Simulation summary

| Formula | Symmetry | System | Theory | Remark | Volume per atom [Å³/atom] |
|---|---|---|---|---|---|
| Fe5Si | P-62m | - | OFR2 | - | 10 |
| diiron carbide (Fe2C) | I4/mcm | at a pressure of 8 GPa | DFT (PBEsol) | - | 8 |
| Si5Ge4Sn | Imm2 | - | HSE06 hybrid DFT | - | 22 |
| Au2CuSn4 | C2/m | biaxially strained by +4.5% in the (010) plane | DFT (PBEsol) | - | 23 |
| TiMoTaO6 | P-31c | - | r2SCAN meta-GGA | - | 11 |
| LaLuO3 | P3m1 | +1.6% biaxial strain in the (11-20) plane | DFT (PBEsol) | - | 14 |
| Ni7Ge | P-6m2 | - | HSE06 hybrid DFT | doubtful | 11 |
| TiZr3S4Se4 | P3m1 | - | rVV10 | - | 24 |